crystal & symmetry & case & method & result \\
\hline
α-stannous oxide & No. 129 & Cu at an interstitial site & r2SCAN+rVV10 with HSE06 band edges & transition level above valence band (+1/0) 0.26 eV; transition level below conduction band (+1/0) 0.01 eV \\
thallium bismuth telluride & No. 166 & (10$\bar{1}$1)-oriented surface, terminated by half a layer of Bi over Te, from the bulk band edges & r2SCAN+rVV10 & ionization energy 4.41 eV \\
delafossite silver gallium oxide & No. 166 & - & r2SCAN with HSE06 band edges & p type limit above valence band -0.46 eV; n type limit below conduction band -0.22 eV \\
BaO$_{6}$TiU & No. 14 & (011)-oriented surface, terminated by O over O and Ba & DFT-r2SCAN & filled surface states above valence top 0.34 eV; tensile surface stress averaged over directions -0.1 N/m \\